Relaxed structures from a DFT study of a Ga vacancy near the interface of Si3N4 on the polar faces of Al0.25Ga0.75N

They can include metastable forms and reference structures, such as a clean host or a free molecule. Learned potentials proposed many of the starting structures, and made any amorphous part.

A periodic cell (Al20Ga54H21N146Si50, charge +1), relaxed in r2SCAN:
291
Lattice="11.4786 0 0 -0.4415 11.4701 0 -0.3003 -0.2072 23.7841" pbc="T T T"
H 7.195 10.334 0.016
N 10.13 1.217 0.438
N 0.036 6.65 0.528
N 1.499 0.484 0.644
N 9.168 4.404 0.67
N 6.957 1.976 0.783
N 3.79 2.69 0.846
N 0.743 3.562 0.791
N 6.087 5.013 0.767
N 2.133 8.912 0.78
N 10.546 9.699 0.824
N 4.252 11.067 0.767
N 8.313 7.367 0.913
N 5.269 8.014 0.874
N 3.097 5.819 0.97
N 7.426 10.431 0.998
Ga 3.197 0.862 1.221
Ga 8.716 2.497 1.242
Al 0.849 10.273 1.162
Al 0.327 1.725 1.32
Ga 1.775 7.064 1.338
Ga 10.145 7.86 1.3
Al 9.209 11 1.272
Ga 6.482 0.284 1.405
Ga 5.658 3.178 1.368
Ga 2.539 4.104 1.42
Ga 10.941 4.873 1.395
Ga 7.839 5.563 1.428
Al 4.775 6.253 1.44
Ga 6.998 8.627 1.524
Ga 3.937 9.282 1.455
N 1.724 10.445 3.036
N 0.21 1.886 3.126
N 2.554 11.382 3.086
N 9.162 10.967 3.203
N 8.717 2.51 3.253
N 5.633 3.305 3.342
N 10.955 4.901 3.302
N 1.724 7.179 3.344
N 10.134 7.884 3.274
N 6.41 0.209 3.359
N 2.533 4.091 3.375
N 7.838 5.542 3.353
N 4.844 6.28 3.364
N 6.993 8.596 3.438
N 4.038 9.165 3.387
Ga 10.133 1.282 3.921
Ga 6.971 1.998 3.949
Ga 0.759 3.462 3.942
Ga 9.215 4.265 3.939
Al 3.029 5.874 3.898
Al 6.123 5.049 3.972
Ga -0.022 6.623 4.001
Ga 8.341 7.309 3.978
Al 5.306 7.989 4.028
Al 2.319 8.807 4.034
Ga 10.187 9.623 4.029
Ga 7.37 10.446 3.966
Ga 3.93 3.102 4.111
Ga 4.332 10.96 4.078
N 3.002 5.84 5.826
N 10.1 1.23 5.875
N 6.984 1.945 5.904
N 3.898 2.746 5.935
N 0.772 3.541 5.9
N 9.256 4.296 5.889
N 6.116 5.024 5.851
N -0.018 6.561 5.939
N 8.356 7.354 5.905
N 5.218 8.105 5.899
N 2.19 8.846 5.888
N 10.542 9.654 5.866
N 7.422 10.453 5.908
N 1.72 0.456 5.957
N 4.372 11.106 5.982
Al 6.548 0.208 6.546
Ga 0.428 1.699 6.519
Ga 8.776 2.493 6.511
Ga 2.529 4.055 6.547
Al 10.987 4.789 6.518
Ga 7.887 5.546 6.505
Ga 4.78 6.299 6.53
Al 1.729 7.091 6.503
Ga 6.996 8.636 6.521
Ga 0.871 10.2 6.531
Ga 3.412 0.933 6.569
Ga 5.695 3.246 6.568
Ga 10.133 7.857 6.555
Al 3.916 9.341 6.558
Ga 9.209 10.953 6.559
N 6.544 0.207 8.437
N 8.759 2.499 8.449
N 10.997 4.791 8.411
N 7.832 5.551 8.431
N 1.737 7.089 8.38
N 3.933 9.32 8.426
N 3.452 1.004 8.539
N 0.415 1.706 8.53
N 5.638 3.281 8.5
N 2.616 4.002 8.486
N 4.834 6.306 8.477
N 10.114 7.909 8.475
N 6.956 8.621 8.452
N 0.85 10.168 8.522
N 9.218 10.912 8.492
Ga 9.208 4.306 9.033
Ga -0.029 6.596 9.036
Ga 8.324 7.354 9.027
Al 5.232 8.082 9.043
Al 1.723 0.452 9.143
Ga 10.101 1.241 9.114
Ga 6.991 1.99 9.106
Al 3.905 2.75 9.12
Ga 0.838 3.506 9.139
Al 6.116 5.029 9.065
Ga 3.027 5.809 9.105
Ga 2.154 8.852 9.127
Ga 7.437 10.405 9.098
Ga 4.316 11.133 9.085
Ga 10.572 9.693 9.201
N 8.35 7.379 10.928
N 5.218 8.081 10.922
N 3.908 2.767 11.012
N 9.199 4.311 10.952
N 6.135 4.998 10.95
N 2.97 5.839 11.043
N -0.012 6.641 10.952
N 4.27 11.043 11.016
N 1.693 0.45 11.08
N 10.07 1.293 11.056
N 7.043 1.978 11.068
N 0.823 3.496 11.135
N 2.187 8.801 11.086
N 7.436 10.409 11.051
N 10.561 9.754 11.211
Ga 10.972 4.864 11.534
Ga 6.469 0.164 11.601
Al 0.36 1.701 11.649
Al 8.792 2.577 11.585
Ga 5.674 3.227 11.645
Ga 7.867 5.618 11.59
Ga 4.789 6.268 11.567
Ga 10.105 7.901 11.609
Ga 6.989 8.594 11.571
Al 3.934 9.263 11.617
Ga 3.475 0.965 11.713
Al 1.675 7.068 11.685
Ga 2.607 4.055 11.794
Ga 9.136 11.026 11.768
Ga 0.95 10.12 11.868
H 0.239 1.503 13.228
H 3.714 1.121 13.29
N 6.096 0.011 13.429
N 8.943 2.948 13.389
N 10.794 5.204 13.457
N 8.075 5.774 13.501
N 5.011 6.111 13.459
N 9.994 7.821 13.499
N 6.98 8.286 13.454
N 1.395 7.153 13.553
N 4.06 8.695 13.56
N 5.579 3.144 13.733
N 2.955 4.28 13.663
N 9.024 -0.002 13.806
N 1.576 9.835 13.813
H -0.016 4.537 13.877
Si 9.147 4.568 13.939
H 6.551 3.396 13.951
Si 8.396 7.419 14.009
Si 5.49 7.621 14.048
H 4.263 9.63 13.954
Si -0.213 6.844 14.12
Si 4.558 4.659 14.218
H 0.446 2.654 14.297
Si 2.382 8.348 14.318
H 9.325 10.976 14.359
Si 5.61 1.347 14.454
Si 6.96 11.186 14.49
Si 8.84 1.725 14.569
N 0.552 3.393 15.006
Si 2.173 3.902 15.124
Si 0.896 10.611 15.105
N 7.263 1.387 15.152
N 1.527 0.813 15.378
N 10.67 10.655 15.528
N 9.199 4.323 15.607
N 3.372 2.745 15.714
N 8.463 7.863 15.715
N 4.66 0.47 15.773
N 10.095 1.841 15.771
N 5.687 7.659 15.759
N 6.588 10.181 15.794
N 4.713 4.842 15.95
N -0.385 6.797 15.871
Si 10.615 3.463 16.028
N 2.806 8.052 16.009
Si -0.099 0.815 16.133
Si 3.025 1.183 16.145
H 9.039 5.118 16.211
N 1.95 5.257 16.252
Si 7.034 8.592 16.297
Si 9.803 7.591 16.748
N 1.282 10.029 16.747
Si 4.542 3.352 16.843
Si 4.369 7.935 16.75
Si 5.266 10.868 16.778
H 6.425 2.07 16.928
Si 0.498 5.757 17.005
Si 3.444 5.4 17.055
Si -0.369 10.204 17.147
Si 2.506 9.173 17.448
N 4.243 9.582 17.392
N 11.069 4.218 17.469
N 5.701 2.373 17.588
H 6.795 6.057 17.701
N 2.602 1.355 17.796
N 10.297 8.922 17.793
N -0.147 0.321 17.86
N 9.388 6.443 17.941
N 6.852 0.124 18.035
N 4.054 6.708 17.955
N 7.08 8.769 18.012
N 3.498 4.012 18.061
H 2.03 0.624 18.192
N 0.598 6.753 18.444
H 8.754 2.143 18.454
Si 7.919 6.001 18.649
Si 7.369 10.362 18.735
Si 2.661 2.744 18.788
Si 10.052 3.893 18.902
Si 5.925 1.281 19.009
N 9.629 2.212 18.971
N 8.342 4.435 19.194
Si 10.556 6.521 19.221
N 2.101 8.86 19.187
Si 10.351 0.692 19.266
N 8.972 10.676 19.36
Si 10.105 9.305 19.492
Si 6.492 8.129 19.57
Si 4.263 6.287 19.674
N 4.975 -0.046 19.82
N 1.27 3.039 19.796
Si 1.599 7.28 19.788
N 10.912 4.989 19.931
N 3.772 2.328 20.012
N 5.415 4.915 20.037
N 2.556 5.871 20.126
N 7.491 6.87 20.109
N 4.885 7.931 20.13
N 6.381 2.486 20.237
N 9.895 7.781 20.172
N 6.629 9.758 20.175
Si 7.099 4.052 20.289
N 2.131 0.327 20.364
Si 1.113 4.668 20.446
Si 1.705 10.073 20.426
N -0.038 9.899 20.456
Si 3.76 0.757 20.648
Si 4.881 3.382 20.616
Si 4.775 9.741 20.649
Si 1.115 1.612 20.889
N 10.976 0.95 20.988
H -0.396 10.718 20.964
Si 8.688 7.388 21.32
N 0.702 7.394 21.417
H 0.161 8.259 21.369
N 3.127 9.879 21.527
Si 7.257 10.105 21.766
N 8.345 0.297 21.98
N 7.345 4.324 22.033
N 0.772 4.858 22.163
N 9.537 6.044 22.219
N 8.21 8.763 22.189
H 7.535 0.848 22.286
N 4.048 0.944 22.34
Si 9.785 1.272 22.347
N 4.507 3.653 22.287
N 5.524 10.152 22.268
N 1.672 2.342 22.357
N 10.103 3.053 22.355
H 5.475 6.149 22.408
Si -0.172 6.261 22.478
Si 8.956 4.412 22.676
Si 5.77 4.754 22.789
Si 4.034 10.823 22.788
Si 3.401 2.428 22.873
Si 0.363 3.378 22.86
H 1.945 8.636 23.544
H 5.018 7.845 23.636
H 10.157 9.46 23.58
H 7.959 7.315 23.684

A periodic cell (Al20Ga54H21N146Si50, charge +1), relaxed in r2SCAN:
291
Lattice="11.4786 0 0 -0.4415 11.4701 0 -0.3003 -0.2072 23.7841" pbc="T T T"
H 7.246 10.327 0.009
N 10.181 1.197 0.436
N 0.002 6.639 0.493
N 9.156 4.409 0.679
N 2.168 8.922 0.654
N 10.517 9.656 0.724
N 6.966 1.99 0.791
N 3.783 2.725 0.842
N 0.736 3.543 0.815
N 6.022 5.026 0.778
N 4.287 11.089 0.773
N 8.238 7.348 0.88
N 5.215 8.029 0.903
N 7.453 10.424 0.993
N 1.584 0.383 1.113
Ga 8.727 2.497 1.248
Ga 1.676 7.181 1.314
Ga 10.061 7.853 1.295
Al 0.809 10.085 1.298
Al 9.245 10.966 1.277
Ga 6.524 0.282 1.433
Al 0.342 1.701 1.368
Ga 5.652 3.176 1.428
Ga 10.938 4.882 1.395
Ga 7.803 5.554 1.446
Ga 3.337 0.875 1.544
Ga 2.51 4.023 1.534
Al 4.785 6.295 1.537
Ga 6.968 8.639 1.534
Ga 3.895 9.343 1.466
N 2.979 5.881 1.649
N 1.247 7.794 3.135
N 0.803 9.383 3.088
N 0.148 1.949 3.168
N 8.779 2.519 3.25
N 9.274 10.926 3.198
N 11.011 4.917 3.302
N 9.933 7.838 3.252
N 6.606 0.199 3.376
N 3.713 0.933 3.367
N 5.668 3.317 3.38
N 7.848 5.515 3.363
N 4.963 6.329 3.422
N 6.941 8.629 3.44
N 3.962 9.316 3.398
N 2.589 3.917 3.456
Al 3.24 5.638 3.762
Ga 10.109 1.223 3.948
Ga 7.009 2.011 3.945
Ga 9.242 4.28 3.941
Ga 10.504 9.591 3.903
Ga 3.918 2.654 4.045
Ga 0.798 3.497 3.997
Al 6.16 5.015 4.013
Ga -0.171 6.701 3.973
Ga 8.258 7.32 3.984
Al 5.258 8.086 4.042
Ga 7.505 10.423 3.969
Al 2.291 9.018 4.101
Ga 4.432 11.137 4.062
N 3.001 5.867 5.702
N 10.563 9.649 5.847
N 10.112 1.226 5.894
N 7.011 1.958 5.913
N 0.781 3.556 5.932
N 9.274 4.306 5.892
N 6.131 5.034 5.884
N -0.019 6.584 5.905
N 8.339 7.356 5.917
N 5.213 8.141 5.909
N 2.211 8.879 5.928
N 7.459 10.45 5.921
N 3.926 2.753 5.967
N 4.42 11.123 6.007
N 1.732 0.466 6.058
Al 1.74 7.1 6.448
Al 6.59 0.214 6.547
Ga 0.412 1.734 6.539
Ga 8.788 2.502 6.514
Ga 2.582 4.058 6.489
Al 10.998 4.816 6.514
Ga 7.897 5.555 6.514
Ga 4.783 6.322 6.488
Ga 10.119 7.886 6.532
Ga 7.002 8.648 6.523
Ga 0.841 10.169 6.55
Ga 9.244 10.919 6.542
Ga 3.482 0.957 6.568
Ga 5.696 3.252 6.558
Al 3.942 9.382 6.572
N 1.748 7.091 8.344
N 6.567 0.216 8.447
N 11.006 4.806 8.408
N 7.845 5.556 8.442
N 3.945 9.332 8.441
N 0.429 1.712 8.539
N 8.777 2.507 8.456
N 5.655 3.285 8.508
N 2.63 4.019 8.46
N 4.835 6.315 8.454
N 10.121 7.915 8.467
N 6.964 8.627 8.46
N 0.859 10.179 8.535
N 9.236 10.914 8.493
N 3.459 1.004 8.551
Ga 9.22 4.314 9.031
Al 6.121 5.036 9.047
Ga -0.018 6.61 9.017
Ga 8.334 7.36 9.02
Al 5.241 8.085 9.034
Al 1.737 0.457 9.15
Ga 10.107 1.239 9.111
Ga 7.005 2 9.101
Al 3.916 2.765 9.098
Ga 0.858 3.527 9.116
Ga 3.035 5.817 9.083
Ga 2.169 8.851 9.109
Ga 7.454 10.409 9.093
Ga 4.338 11.141 9.082
Ga 10.575 9.694 9.198
N 6.14 5.007 10.943
N -0.003 6.647 10.941
N 8.359 7.383 10.927
N 5.225 8.081 10.919
N 3.913 2.772 11.004
N 9.209 4.314 10.953
N 2.977 5.844 11.034
N 4.28 11.049 11.018
N 1.704 0.456 11.089
N 10.082 1.296 11.058
N 7.053 1.982 11.072
N 0.833 3.502 11.123
N 2.192 8.802 11.078
N 7.448 10.411 11.052
N 10.571 9.755 11.214
Ga 10.98 4.871 11.521
Ga 6.483 0.167 11.593
Al 0.369 1.711 11.643
Al 8.801 2.58 11.581
Ga 5.684 3.233 11.625
Ga 7.874 5.622 11.578
Ga 4.796 6.272 11.556
Ga 10.112 7.902 11.602
Ga 6.996 8.597 11.564
Al 3.94 9.265 11.604
Ga 3.49 0.971 11.705
Al 1.68 7.071 11.674
Ga 2.614 4.059 11.771
Ga 9.145 11.028 11.762
Ga 0.957 10.12 11.858
H 0.252 1.526 13.226
H 3.755 1.139 13.289
N 6.101 0.001 13.422
N 8.945 2.947 13.387
N 10.795 5.204 13.449
N 8.075 5.773 13.497
N 5.01 6.109 13.457
N 1.4 7.145 13.549
N 9.995 7.816 13.495
N 6.98 8.284 13.452
N 4.06 8.692 13.555
N 5.582 3.145 13.731
N 2.962 4.283 13.664
N 9.027 -0.001 13.806
N 1.573 9.827 13.812
H 6.556 3.391 13.945
H -0.017 4.535 13.867
Si 9.149 4.567 13.934
H 4.264 9.628 13.946
Si 8.395 7.418 14.007
Si 5.49 7.624 14.044
Si -0.213 6.839 14.117
Si 4.575 4.654 14.22
H 0.444 2.657 14.292
Si 2.386 8.344 14.314
Si 5.607 1.339 14.435
H 9.327 10.974 14.358
Si 6.963 11.182 14.487
Si 8.839 1.723 14.564
N 0.547 3.395 15.004
N 7.259 1.385 15.143
Si 2.161 3.914 15.129
Si 0.89 10.601 15.103
N 1.522 0.804 15.37
N 10.665 10.649 15.527
N 9.2 4.325 15.603
N 3.354 2.754 15.711
N 8.461 7.859 15.713
N 4.655 0.475 15.764
N 10.093 1.839 15.77
N 5.685 7.656 15.755
N 6.586 10.18 15.792
N -0.387 6.792 15.868
Si 10.611 3.46 16.029
N 4.713 4.839 15.95
N 2.805 8.046 16.006
Si -0.106 0.808 16.131
Si 3.02 1.18 16.13
H 9.038 5.119 16.208
N 1.947 5.264 16.248
Si 7.032 8.59 16.295
Si 9.8 7.583 16.748
Si 4.369 7.934 16.748
N 1.276 10.022 16.745
Si 4.538 3.351 16.844
Si 5.264 10.872 16.776
H 6.418 2.068 16.931
Si 0.491 5.754 17.006
Si 3.441 5.401 17.055
Si -0.375 10.197 17.147
Si 2.501 9.169 17.449
N 4.236 9.584 17.38
N 11.07 4.21 17.472
N 5.689 2.367 17.586
H 6.803 6.036 17.687
N 2.584 1.357 17.78
N 10.292 8.915 17.791
N -0.15 0.315 17.858
N 9.39 6.43 17.941
N 6.84 0.126 18.035
N 4.052 6.707 17.954
N 7.071 8.767 18.008
N 3.485 4.008 18.053
H 1.99 0.634 18.16
N 0.597 6.747 18.441
H 8.74 2.142 18.481
Si 7.917 5.99 18.647
Si 7.358 10.361 18.734
Si 2.661 2.733 18.789
Si 10.051 3.886 18.91
Si 5.903 1.279 19.018
N 9.63 2.206 18.97
N 8.345 4.431 19.211
Si 10.558 6.512 19.224
N 2.099 8.851 19.185
Si 10.345 0.683 19.266
N 8.966 10.669 19.354
Si 10.098 9.296 19.492
Si 6.485 8.128 19.569
Si 4.265 6.284 19.676
N 4.965 -0.062 19.815
N 1.293 3.028 19.828
Si 1.595 7.271 19.786
N 10.926 4.978 19.936
N 3.802 2.302 19.973
N 5.407 4.906 20.029
N 2.556 5.863 20.128
N 7.48 6.862 20.097
N 4.879 7.927 20.13
N 6.381 2.482 20.243
N 9.887 7.77 20.168
N 6.622 9.756 20.171
Si 7.091 4.051 20.301
N 2.127 0.321 20.356
Si 1.705 10.066 20.427
Si 1.124 4.658 20.461
N -0.04 9.887 20.451
Si 3.758 0.744 20.649
Si 4.872 3.374 20.619
Si 4.767 9.739 20.658
Si 1.105 1.591 20.899
N 10.967 0.937 20.986
H -0.402 10.701 20.963
Si 8.675 7.376 21.312
N 0.692 7.368 21.404
H 0.157 8.237 21.367
N 3.12 9.879 21.531
Si 7.245 10.098 21.765
N 8.343 0.291 21.992
N 7.316 4.324 22.049
N 0.787 4.836 22.185
N 9.521 6.021 22.194
N 8.195 8.752 22.167
H 7.535 0.839 22.309
N 4.05 0.945 22.331
N 4.46 3.656 22.275
N 5.516 10.15 22.262
Si 9.783 1.261 22.357
N 1.63 2.266 22.407
N 10.09 3.046 22.366
H 5.433 6.138 22.403
Si -0.193 6.239 22.467
Si 8.933 4.406 22.687
Si 5.732 4.747 22.803
Si 4.037 10.834 22.812
Si 3.39 2.402 22.909
Si 0.347 3.354 22.881
H 2.02 8.704 23.428
H 10.074 9.401 23.492
H 7.859 7.286 23.654
H 4.961 7.862 23.666

A periodic cell (Al20Ga54H21N146Si50, charge +1), relaxed in r2SCAN:
291
Lattice="11.4786 0 0 -0.4415 11.4701 0 -0.3003 -0.2072 23.7841" pbc="T T T"
H 7.145 10.363 0.026
N 10.138 1.204 0.456
N 0.007 6.634 0.534
N 9.137 4.397 0.677
N 6.926 1.968 0.811
N 3.779 2.703 0.808
N 0.722 3.536 0.811
N 6.053 5.008 0.777
N 2.087 8.892 0.801
N 10.498 9.688 0.798
N 4.252 11.056 0.751
N 1.525 0.4 0.93
N 3.068 5.795 0.939
N 8.261 7.364 0.911
N 5.202 8.032 0.904
Ga 3.237 0.849 0.963
N 7.388 10.434 1.007
Ga 8.693 2.489 1.253
Ga 10.102 7.869 1.329
Al 9.187 10.973 1.293
Al 0.322 1.709 1.399
Ga 5.628 3.176 1.4
Ga 2.52 4.094 1.432
Ga 10.914 4.873 1.395
Ga 7.806 5.565 1.443
Al 4.728 6.256 1.441
Ga 1.751 7.046 1.364
Ga 6.458 0.278 1.452
Ga 6.949 8.627 1.526
Ga 3.844 9.303 1.472
Al 0.779 10.152 1.457
N 0.153 1.908 3.189
N 9.139 10.944 3.217
N 8.663 2.506 3.268
N 10.9 4.892 3.303
N 10.036 7.852 3.287
N 0.801 9.896 3.256
N 6.33 0.203 3.406
N 5.528 3.272 3.38
N 2.507 4.057 3.388
N 7.768 5.531 3.365
N 4.788 6.306 3.369
N 1.712 7.063 3.362
N 6.899 8.608 3.441
N 3.851 9.272 3.404
Ga 10.067 1.248 3.9
Ga 0.715 3.509 3.921
Ga 9.162 4.271 3.93
Al 3.005 5.828 3.916
Ga 10.543 9.691 3.885
Ga 6.913 1.998 3.952
Al 6.048 5.042 3.97
Ga -0.08 6.637 3.965
Ga 8.298 7.338 3.961
Al 5.193 8.044 4.008
Al 2.07 8.826 3.959
Ga 7.398 10.426 3.958
Ga 3.783 2.903 4.116
Ga 4.248 10.973 4.168
N 2.611 0.675 4.611
N 1.883 0.487 5.648
N 3.007 5.828 5.849
N 10.119 1.223 5.876
N 6.988 1.948 5.922
N 0.788 3.583 5.896
N 9.252 4.3 5.889
N 6.116 5.047 5.855
N -0.032 6.574 5.93
N 8.342 7.37 5.903
N 5.198 8.118 5.891
N 2.204 8.82 5.879
N 10.571 9.685 5.863
N 7.443 10.449 5.911
N 3.933 2.78 6.002
N 4.427 11.088 6.071
Ga 0.387 1.802 6.472
Ga 8.781 2.502 6.502
Al 10.976 4.822 6.504
Ga 7.89 5.569 6.491
Ga 4.779 6.311 6.526
Al 1.721 7.078 6.482
Ga 10.123 7.892 6.512
Ga 6.986 8.638 6.505
Ga 0.884 10.078 6.491
Ga 9.237 10.92 6.529
Al 6.617 0.199 6.566
Ga 5.732 3.292 6.572
Ga 2.547 4.078 6.568
Al 3.905 9.313 6.572
Ga 3.707 1.015 6.69
N 8.774 2.5 8.445
N 11.003 4.788 8.403
N 7.837 5.555 8.427
N 1.736 7.093 8.373
N 6.954 8.626 8.448
N 3.935 9.313 8.441
N 6.557 0.213 8.458
N 0.453 1.687 8.453
N 5.65 3.284 8.514
N 2.622 4.008 8.505
N 4.838 6.309 8.481
N 10.121 7.917 8.457
N 0.874 10.204 8.464
N 9.225 10.913 8.481
N 3.451 1.001 8.558
Ga 9.211 4.312 9.024
Ga -0.032 6.601 9.02
Ga 8.331 7.362 9.012
Al 5.242 8.077 9.049
Ga 10.111 1.232 9.084
Ga 7.007 1.997 9.114
Al 3.918 2.783 9.145
Ga 0.844 3.511 9.126
Al 6.126 5.038 9.069
Ga 3.03 5.824 9.107
Ga 2.158 8.851 9.117
Ga 7.453 10.399 9.099
Ga 4.348 11.102 9.108
Al 1.723 0.448 9.157
Ga 10.577 9.696 9.169
N 9.205 4.313 10.944
N -0.008 6.64 10.94
N 8.354 7.382 10.918
N 5.221 8.082 10.926
N 10.088 1.296 11.031
N 3.917 2.763 11.023
N 6.14 5 10.955
N 2.973 5.842 11.045
N 4.275 11.046 11.026
N 1.694 0.451 11.068
N 7.055 1.98 11.075
N 0.826 3.487 11.12
N 2.184 8.807 11.075
N 7.443 10.41 11.053
N 10.575 9.755 11.189
Ga 10.976 4.866 11.525
Ga 6.481 0.169 11.608
Al 8.807 2.579 11.576
Ga 7.875 5.622 11.584
Ga 4.793 6.268 11.571
Ga 10.109 7.902 11.598
Ga 6.995 8.593 11.57
Al 3.935 9.26 11.619
Ga 3.475 0.964 11.726
Al 0.364 1.701 11.651
Ga 5.687 3.229 11.655
Al 1.673 7.07 11.68
Ga 2.608 4.057 11.794
Ga 9.148 11.027 11.753
Ga 0.95 10.116 11.871
H 0.246 1.486 13.225
H 3.66 1.103 13.295
N 6.099 0.021 13.433
N 8.959 2.943 13.38
N 10.8 5.203 13.448
N 8.082 5.771 13.495
N 5.011 6.109 13.463
N 1.396 7.155 13.546
N 9.996 7.822 13.489
N 6.981 8.282 13.451
N 4.059 8.695 13.557
N 5.582 3.143 13.741
N 2.954 4.278 13.662
N 9.031 -0.002 13.797
N 1.573 9.836 13.81
H -0.01 4.537 13.872
Si 9.155 4.566 13.932
H 6.553 3.401 13.961
Si 8.399 7.417 14.006
Si 5.491 7.62 14.048
H 4.262 9.629 13.954
Si -0.212 6.844 14.115
Si 4.555 4.659 14.223
H 0.448 2.647 14.298
Si 2.382 8.347 14.317
H 9.331 10.974 14.352
Si 5.629 1.352 14.472
Si 6.968 11.184 14.489
Si 8.852 1.723 14.565
N 0.551 3.392 14.999
Si 2.171 3.9 15.124
Si 0.893 10.608 15.107
N 7.278 1.387 15.156
N 1.527 0.809 15.382
N 10.668 10.652 15.529
N 9.202 4.318 15.598
N 3.37 2.742 15.712
N 8.464 7.859 15.71
N 4.665 0.472 15.774
N 10.101 1.837 15.77
N 5.686 7.658 15.757
N 6.59 10.178 15.79
N -0.386 6.792 15.866
Si 10.617 3.459 16.026
N 4.707 4.84 15.953
N 2.805 8.05 16.004
Si -0.099 0.809 16.142
Si 3.025 1.181 16.146
H 9.036 5.11 16.206
N 1.945 5.254 16.249
Si 7.035 8.588 16.295
Si 9.802 7.583 16.747
Si 4.367 7.931 16.749
N 1.278 10.021 16.746
Si 4.535 3.349 16.847
Si 5.266 10.863 16.779
H 6.426 2.075 16.933
Si 0.493 5.752 17.006
Si 3.436 5.396 17.059
Si -0.372 10.196 17.15
Si 2.502 9.165 17.45
N 4.239 9.579 17.39
N 11.068 4.21 17.467
N 5.696 2.372 17.588
H 6.798 6.046 17.684
N 2.601 1.35 17.798
N 10.293 8.915 17.791
N -0.149 0.313 17.864
N 9.387 6.432 17.935
N 6.849 0.12 18.033
N 4.045 6.707 17.952
N 7.079 8.765 18.008
N 3.487 4.005 18.062
H 2.032 0.616 18.192
N 0.593 6.746 18.442
H 8.749 2.133 18.461
Si 7.916 5.99 18.64
Si 7.367 10.357 18.733
Si 2.651 2.737 18.795
Si 10.048 3.884 18.903
Si 5.925 1.279 19.009
N 9.628 2.202 18.97
N 8.339 4.426 19.191
Si 10.552 6.511 19.221
N 2.095 8.849 19.185
Si 10.347 0.683 19.274
N 8.968 10.668 19.358
Si 10.098 9.293 19.493
Si 6.493 8.122 19.568
Si 4.258 6.286 19.673
N 4.973 -0.039 19.823
N 1.261 3.03 19.806
Si 1.589 7.269 19.794
N 10.907 4.979 19.93
N 3.758 2.325 20.025
N 5.412 4.917 20.015
N 2.551 5.863 20.127
N 7.485 6.857 20.098
N 4.882 7.929 20.122
N 6.375 2.488 20.231
N 9.885 7.769 20.168
N 6.626 9.754 20.169
Si 7.096 4.055 20.291
N 2.119 0.319 20.361
N -0.043 9.888 20.45
Si 1.697 10.064 20.421
Si 1.101 4.658 20.46
Si 4.877 3.387 20.596
Si 4.777 9.736 20.637
Si 3.746 0.747 20.65
Si 1.099 1.602 20.892
N 10.965 0.937 20.997
H -0.405 10.699 20.968
Si 8.681 7.37 21.32
N 0.69 7.374 21.415
H 0.151 8.239 21.375
N 3.131 9.885 21.51
Si 7.258 10.09 21.766
N 8.341 0.283 21.992
N 7.328 4.321 22.035
N 0.756 4.837 22.173
N 9.526 6.027 22.213
N 8.192 8.742 22.174
H 7.529 0.828 22.305
N 4.501 3.667 22.26
N 5.526 10.143 22.257
N 4.013 0.936 22.356
Si 9.775 1.26 22.372
N 1.648 2.31 22.377
N 10.084 3.041 22.366
H 5.469 6.152 22.414
Si -0.183 6.247 22.498
Si 8.937 4.405 22.687
Si 3.398 2.466 22.843
Si 5.758 4.757 22.802
Si 4.048 10.807 22.772
Si 0.339 3.361 22.881
H 1.87 8.648 23.565
H 10.143 9.458 23.559
H 7.909 7.309 23.683
H 4.93 7.871 23.666
